Computed values

At the LDA level, V2S5 (P2_1/m) (+0.5% biaxial strain in the (001) plane) shows a volume per atom of 19 Å^3/atom.